compound, system, functional, remark, length of the new Hf-O bond in the product [Å]
amorphous WO3 with 4.1 OH per nm² (a model of tungsten's native oxide), "reaction O-H* + Hf(NO3)4 → O-Hf(NO3)3* + HNO3, 1.46 nm² cell", r²SCAN+rVV10, one patch of a glass that a learned potential made; the path is probably at a poor site, 2.03
hydroxylated monoclinic ZrO2(-111) facet bearing 4.5 bridging OH groups per square nanometer, "reaction O-H* + Hf(NMe2)4 → O-Hf(NMe2)3* + HNMe2 (Hf(NMe2)4 = tetrakis(dimethylamido)hafnium), 1.33 nm² periodic slab model", r²SCAN+rVV10, -, 2.18